Calculated properties

Q: What does RPBE-D3//r²SCAN+rVV10 give for acetylacetone (enol) adsorbed on α-cristobalite SiO2(101) with 4.9 NH2 per nm² (coverage 0.61 per nm², intact) (remark: not checked against measurements; the surface is metastable, as it has a lower form)?
A: The binding energy to the surface (negative if bound) is -0.63 eV.

Q: What does DD-r²SCAN give for the V_O–V_Hf pair in monoclinic HfO2 (P21/c, #14) (on the O site with 3 Hf neighbours at a mean 2.08 Å, net spin 0 μB at charge -2 and 1 μB at charge -3, in a metastable form at charge -3) (remark: such values missed their lab check)?
A: The Franck–Condon shift dFC in charge state -2, from the geometry of charge state -3 is 1.51 eV, the Huang–Rhys S of the final charge state -2 after a vertical transition at the geometry of charge state -3 is 50, the effective mode energy in charge state -2, one-dimensional -2/-3 configuration coordinate is 26 meV and the effective mode energy in charge state -3, one-dimensional -2/-3 configuration coordinate is 26 meV.